Computed values

Formula; Case; Theory; Remark; Result
InGaZnO₄ (amorphous, low density, 5.24 g/cm³); "O atom (neighbours Ga at 1.86 Å (which has 3 O), Zn at 2.06 Å (5 O), Zn at 2.16 Å (4 O), In at 2.19 Å (5 O); 2.7 Å from the defect) at interstitial H (charge -1; as H on metal; nearest metals Ga at 1.6 Å, Ga at 2.5 Å, In at 2.7 Å, Ga at 3.2 Å and Ga at 3.8 Å)"; HSE06 ΔSCF on r2SCAN geometries; "not checked against measurements; a learned potential made the glass; usually not the lowest form at this charge; without the cell's charged background, about 0.2 eV higher per unit of positive charge"; O 1s core-level shift (CLS) from the mean O binding energy in the pristine film -0.77 eV
OH-terminated α-cristobalite SiO₂(101), 4.9 single SiOH/nm²; "reaction O-WCl4* + GeH4 → O-WHCl3* + GeH3Cl (ligand swap with a co-reactant; following O-H* + WCl5 → O-WCl4* + HCl; the grafted W is bonded to one O and one OH of the surface), 1.63 nm² cell"; r2SCAN+rVV10; -; "net Bader charge of the reacting W atom at the saddle point 2.37 e; net Bader charge of the reacting Cl atom at the saddle point -0.56 e; net Bader charge of the reacting Ge atom at the saddle point 1.46 e; net Bader charge of the reacting H atom at the saddle point -0.38 e"
amorphous Si3N4 with 4.3 NH2 and 4.3 NH per nm²; "reaction Ru(tmm)(CO)3 → Ru(tmm)(CO)2* + CO (Ru(tmm)(CO)3 = tricarbonyl(trimethylenemethane)ruthenium) at a full inhibitor layer of benzenethiol (bound by PhSH + NH2* → C6H5S* + NH3; 3.4 per nm²), less one molecule per cell,, 1.16 nm² cell, gas at 10 Pa"; transition-state theory on ωB97M-V//r2SCAN+rVV10; "not checked against measurements; an unconfirmed saddle; its edge-sharing tetrahedra may be unusually reactive; one patch of a glass that a learned potential made; the slab has a lower form; with estimated vibrations"; log10(k/s⁻¹) from the adsorbed state at 250 °C -8.5
SiH₃F* dissociation to SiH₃* + F* at the (321) surface of molybdenum; -; r2SCAN+rVV10//rev-vdW-DF2; "the same calculation in rev-vdW-DF2 missed its lab check; it probably has a faster way to split; only an estimate, as no saddle converged"; "ETS − EIS, with the adsorbed reactant as initial state 0.71 eV; transition-state energy relative to the gas-phase reactant -1.98 eV"
bilayer of α-In2Se3-type Ga2S3 (fourfold side down) midway between AbBcA BcCaB and AbBcA CaAbC stacking; sites lettered from the bottom, anions in capitals; rev-vdW-DF2; not checked against measurements; potential step (top vacuum minus bottom vacuum) -2755.4 mV
uncovered (0001) face of ruthenium; Si atom (bonded to O and 3 C) of intact adsorbed SiMe3(OH), coverage 0.99 per nm²; r2SCAN ΔSCF on r2SCAN+rVV10 geometries; "not checked against measurements; the hole is probably overscreened in this small cell"; "core-level Si 2p3/2 binding-energy shift (relative to Si bonded to O and 3 C in gaseous SiMe3(OH), after adding the adsorbate-free surface's work function) -0.17 eV; final-state (screening) part of the Si 2p3/2 shift (relative to Si bonded to O and 3 C in gaseous SiMe3(OH), after adding the adsorbate-free surface's work function) -1.80 eV"
amorphous In-Ga-Zn oxide (In:Ga:Zn = 2:1:1); "O atom (bonded to 3 In; 2.06 Å from the defect) at interstitial H (charge +1; as a hydroxyl; nearest metals Zn at 2.5 Å, In at 2.6 Å, In at 2.7 Å, In at 2.9 Å and In at 3.2 Å)"; DFT-r2SCAN; "such values missed their lab check; a learned potential made the glass"; "¹⁷O QCC (C_Q) 3.76 MHz; quadrupolar asymmetry 0.53"
EtOH adsorbed on amorphous HfO2 with 6.7 OH per nm²; coverage 0.84 per nm², intact; rev-vdW-DF2//r2SCAN+rVV10; "not checked against measurements; one small patch, and a learned potential made the glass"; adsorption energy, defined as E(adsorbate/surface) − E(surface) − E(free adsorbate) -0.95 eV